V_Ga near the Al₂O₃/In₀.₅Ga₀.₅As(001) interface with As termination, d = 5.4 Å from interface 1 on the In₀.₅Ga₀.₅As side, upper In₀.₅Ga₀.₅As (001) face with As termination contacting Al₂O₃, 4×As coordination
functional: HSE06
remark: one site in one model; a metastable level; the defect moves or rebonds away from this site; not converged with the cell's size; this method missed its lab check; includes rebonding
E_T,vert(-1→0) − E_V(In₀.₅Ga₀.₅As): -0.01 eV
relaxation energy after the vertical transition from charge -1 to 0: 0.38 eV
mass-weighted structural difference between the equilibrium geometries in charge states 0 and -1: 16.1 amu^½ Å